{"compound": "Ga2AlAs3", "space_group": "I-4m2", "method": "PBE", "hole effective mass mh* harmonically averaged over directions [mₑ]": 0.104, "GH [GPa]": 40.44, "Young's modulus (Voigt–Reuss–Hill average) [GPa]": 100.1, "νH": 0.238, "theoretical Vickers hardness (Hv, empirical model) [GPa]": 6.106}
{"compound": "cubic titanium orthosilicate", "space_group": "F4̄3m, #216", "method": "LAK", "remark": "doubtful", "hole effective mass mh* harmonically averaged over directions [mₑ]": 1.663}
{"compound": "tetragonal Al2 La1 Lu1 O6", "space_group": "P4/mmm, #123", "method": "PBEsol", "remark": "doubtful", "hole effective mass mh* harmonically averaged over directions [mₑ]": 0.843}
{"compound": "Sr2LaRuO6", "space_group": "R-3", "system": "-1.5% biaxial strain in the (11-20) plane", "method": "PBE", "remark": "doubtful", "hole effective mass mh* harmonically averaged over directions [mₑ]": 3.467}
{"compound": "W2MoO9", "space_group": "Cmmm", "system": "-2% uniaxial strain along [010]", "method": "PBEsol", "remark": "doubtful: the gap is so narrow that the bands may be inverted", "hole effective mass mh* harmonically averaged over directions [mₑ]": 1.859}
{"compound": "ZrSnS3Se", "space_group": "P3m1", "system": "+1.5% uniaxial strain along [1-100]", "method": "GLLB-SC", "hole effective mass mh* harmonically averaged over directions [mₑ]": 0.388}
{"compound": "orthorhombic ordered Hf₀.₅Ti₀.₅O₂", "space_group": "Pmmm, #47", "system": "+4.5% shear deformation between [100] and [010]", "method": "PBE", "hole effective mass mh* harmonically averaged over directions [mₑ]": 2.455, "ΔE vs. the undeformed cell [meV atom⁻¹]": 7.945, "shear stress σs [GPa]": 4.812}
{"compound": "M'-type yttrium tantalate", "system": "-2% axial strain in the [010] direction", "method": "PBEsol", "hole effective mass mh* harmonically averaged over directions [mₑ]": 1.918}
{"compound": "cubic silver tungstate", "space_group": "Fd3̄m, #227", "method": "PBEsol", "hole effective mass mh* harmonically averaged over directions [mₑ]": 2.215, "GH [GPa]": 6.61, "Young's modulus (Voigt–Reuss–Hill average) [GPa]": 19.35, "c11 [GPa]": 91.46, "c12 [GPa]": 84.55}
{"compound": "beta-sodium disulfide", "system": "-1.5% equibiaxial strain in (112̄0)", "method": "PBE+D3", "remark": "doubtful", "hole effective mass mh* harmonically averaged over directions [mₑ]": 0.933}
{"compound": "InAl7N8", "space_group": "Cmmm", "method": "GLLB-SC", "remark": "doubtful", "hole effective mass mh* harmonically averaged over directions [mₑ]": 0.887}
{"compound": "trigonal magnesium arsenide", "system": "+1% equibiaxial strain in (101̄0)", "method": "PBE", "hole effective mass mh* harmonically averaged over directions [mₑ]": 0.172}